| crystal | space group | theory | remark | result |
|---|---|---|---|---|
| Ca3Mo2Si4O14 | C2/c | HSE06 | - | computed Eg 3.20 eV |
| Li2MnVF6 | R3 | r2SCAN+U | - | formation enthalpy -3.04 eV/atom |
| Na3LiWO5 | P-1 | r²SCAN | - | elastic tensor component C44 51.6 GPa; elastic tensor component C55 42.5 GPa; elastic tensor component C66 53.3 GPa; elastic tensor component C14 2.3 GPa; elastic tensor component C15 -13.4 GPa; elastic tensor component C16 -11.2 GPa |
| RbAc2PaS6 | R3 | r2SCAN+rVV10 | - | mean Bader basin volume V_Bader of Rb 27.9 Å3; mean Bader basin volume V_Bader of Ac 26.2 Å3; mean Bader basin volume V_Bader of Pa 19.1 Å3; mean Bader basin volume V_Bader of S 35.8 Å3 |
| ScSn | Pnma | r²SCAN | - | average interband contribution to Im(ε) in the 800–2500 nm range 24 |
| ScSb2 | Pnma | r²SCAN | - | nearest-neighbour Sb–Sb distance 2.99 Å; shortest Sc–Sb distance 3.03 Å |
| Y2MgSn2 | P4/mbm | r²SCAN | - | unscreened Drude plasma frequency ħω_p 2.71 eV; lowest principal unscreened plasma frequency 2.51 eV; lowest volume plasmon energy Ep 13.55 eV; αs (opaque sample) 51 %; fraction of daylight transmitted by a 10-nm-thick film 24 %; spectral extent of optical hyperbolicity 0.00 eV |
| Ca2IrZnC | P4/mmm | r²SCAN | - | elastic tensor component C11 142 GPa; elastic tensor component C12 10.6 GPa; elastic tensor component C13 26.4 GPa; elastic tensor component C33 413 GPa; elastic tensor component C44 28.9 GPa; elastic tensor component C66 19.7 GPa |
| NiRh2 | P4/nmm | r²SCAN | - | mean Bader basin volume V_Bader of Ni 10.8 Å3; mean Bader basin volume V_Bader of Rh 13.8 Å3 |
| Cs2ZnTiS4 | Fddd | r2SCAN+rVV10 | - | formation enthalpy -1.49 eV/atom |
| TiCu5Sn2 | P4/mmm | r²SCAN | - | resistivity × MFP, worst axis 21.4 ×10⁻¹⁶ Ω m² |
| MnNi3Ga2 | P4/mmm | r²SCAN | - | unsigned quadrupole coupling constant (QCC) of Ga 5.33 MHz; highest NQR transition frequency for Ga 2.66 MHz |
| HgAsS2Br | P21/m | r2SCAN+rVV10 | - | Bader partial charge averaged over Hg sites 0.65 e; Bader partial charge averaged over As sites 0.91 e; Bader partial charge averaged over S sites -0.58 e; Bader partial charge averaged over Br sites -0.41 e |
| Y2GaBi | Cmcm | r2SCAN+rVV10 | - | resistivity × MFP, worst axis 103 ×10⁻¹⁶ Ω m² |
| C13H13N3O2S | P-1 | r2SCAN+rVV10 | - | formation enthalpy -0.13 eV/atom |
| Ca3CuAg | P21/m | r²SCAN | - | interband ε2 at 0.5 eV 68; interband ε2 at 0.75 eV 45; interband ε2 at 1 eV 37; interband ε2 at 1.25 eV 23; interband ε2 at 1.5 eV 15; interband ε2 at 2 eV 6.6 |
| Ba5TiN4F2 | Amm2 | r²SCAN | - | modulus of rigidity 20.0 GPa; Young modulus 54.0 GPa; Poisson's ratio 0.35; ρ 5.44 g/cc; bulk modulus 60.5 GPa; universal anisotropic index 0.69 |
| Zr2CrSi2 | C2/m | r²SCAN | - | slope of ln(magnetic moment) vs. ln(volume) 1.42; bulk modulus 138 GPa |
| PN4H8At | P4/nbm | r2SCAN+rVV10 | - | mh* (ab plane) 7.6 m_0; c-axis hole mass mh,c 0.53 m_0 |
| ScOCl | Pmmn | r2SCAN+rVV10 | - | hole effective mass along [010] 1.4 m_0; mh* along a 1.5 m_0; c-axis hole mass mh,c 6.8 m_0 |
| Ti2V2Mo3 | R-3m | r²SCAN | - | real part of the dielectric constant at a wavelength of 633 nm 0.38; Im(ε) at 633 nm 25 |
| AlVO4 | C2/m | r²SCAN | - | Bader partial charge averaged over Al sites 2.60 e; Bader partial charge averaged over V sites 2.35 e; Bader partial charge averaged over O sites -1.24 e |
| ScZr4Ru | C2/m | r²SCAN | - | bulk modulus B 101 GPa |
| BaAuSn3 | I4mm | r²SCAN | - | real part of the dielectric constant at a wavelength of 633 nm 0.10; Im(ε) at 633 nm 23 |
| C7H15BrN2O | P21 | r2SCAN+rVV10 | - | splitting of the top two valence bands 0.00 eV |
| Pt3Cu3Ga2 | Pmmm | r²SCAN | - | principal component of the electric field gradient at the gallium site 2.49 ×10²¹ V/m²; asymmetry parameter of the electric field gradient at Ga 0.23; unsigned quadrupole coupling constant (QCC) of Ga 10.3 MHz; highest NQR transition frequency for Ga 5.20 MHz |
| TiNbTe4 | P2/m | r2SCAN+rVV10 | - | unsigned quadrupole coupling constant (QCC) of Nb 56.3 MHz; highest NQR transition frequency for Nb 9.37 MHz |
| PbFCl-type SmOCl | - | r²SCAN | 4f levels left out | slope of Eg versus pressure -50.0 meV/GPa; computed change in band gap per unit volumetric strain 4.17 eV; computed aV (lowest direct gap) 4.17 eV; bulk modulus 83.5 GPa |
| AgAu3In | P21/m | r²SCAN | - | bare plasma frequency ωpl 7.06 eV; RMS Fermi velocity 11.2 ×10⁵ m/s; bulk resistivity × electron mean free path 11.5 ×10⁻¹⁶ Ω m²; ħω_p,min 5.97 eV; maximum plasma frequency 8.17 eV; product of resistivity and electron mean free path along the most favourable axis 8.81 ×10⁻¹⁶ Ω m² |
| BaLaIr | P-3m1 | r2SCAN+rVV10 | - | reflectance at 450 nm 30 %; reflectance at 550 nm 27 %; reflectance at 633 nm 22 %; reflectance at 650 nm 25 % |
| Co2FeRhSe6 | R3 | r²SCAN | - | bare plasma frequency ωpl 1.46 eV; RMS Fermi velocity 2.46 ×10⁵ m/s; bulk resistivity × electron mean free path 59.1 ×10⁻¹⁶ Ω m²; ħω_p,min 1.40 eV; maximum plasma frequency 1.57 eV; product of resistivity and electron mean free path along the most favourable axis 56.8 ×10⁻¹⁶ Ω m² |
| Rb2HI | R-3m | r2SCAN+rVV10 shifted to the HSE06 gap | - | n⊥c (λ = 589 nm) 1.71; refractive index along the c axis at 589 nm 1.74 |